| compound | symmetry | case | functional | remark | result |
|---|---|---|---|---|---|
| alpha-quartz SiO2 | - | As-for-Si substitution adjacent to a F interstitial defect, charge +1, spin 1/2, about C1 symmetry, nucleus: O with 1 As at 1.68 Å and 1 Si at 1.68 Å, 2.38 Å from the atom with the most spin | r²SCAN on HSE06 geometries | - | quadrupole coupling eQVzz/h of ¹⁷O -9.10 MHz; net spin on the atom (in its Voronoi cell) 0.046 electrons |
| ZnInGaO4 | R3m | As on O's site, on the 3a site with 1 Ga + 3 Zn neighbours at a mean 1.98 Å | r²SCAN | this charge state isn't settled | local moment on the As atom (charge 0, in its PAW sphere) 0.31 μB |